First-principles data

transition-state theory on r2SCAN+rVV10 predicts that the etch step (*O)3Si(NH2) + H2O(g) → (*O)2Si(NH2)(OH) + *OH (H2O breaking the Si-O back bond) on α-cristobalite SiO2(101) with 4.9 single silanols per nm² (1.63 nm² cell) (remark: this method missed its lab check on barriers) has a common logarithm of the rate coefficient in s⁻¹ for crossing the barrier from the adsorbed state at 25 °C of -17.4, a common logarithm of the rate coefficient in s⁻¹ for crossing the barrier from the adsorbed state at 250 °C of -4.7 and a common logarithm of the rate coefficient in s⁻¹ for crossing the barrier from the adsorbed state at 600 °C of 2.1.
transition-state theory on r2SCAN+rVV10 predicts that the reaction Al-N-H* + BCl3 → Al-N-BCl2* + HCl (next cycle's ligand exchange; following N-H* + AlMe3 → N-AlMe2* + CH4 and then N-AlMe2* + NH3 → N-AlMe(NH2)* + CH4 and then N-AlMe(NH2)* + NH3 → N-Al(NH2)2* + CH4; the grafted Al is bonded to one N and two NH2 of the surface) on β-Si3N4(0001) with 6.0 NH2 and 6.0 NH per nm² (1.50 nm² cell) (remark: this method missed its lab check on barriers; the products lie above the transition state) has a common logarithm of the rate coefficient in s⁻¹ for reaction from the adsorbed state at T = 100 °C of 3.0, a common logarithm of the rate coefficient in s⁻¹ for reaction from the adsorbed state at T = 200 °C of 5.1, a common logarithm of the rate coefficient in s⁻¹ for reaction from the adsorbed state at T = 300 °C of 6.5 and a common logarithm of the rate coefficient in s⁻¹ for reaction from the adsorbed state at T = 400 °C of 7.4.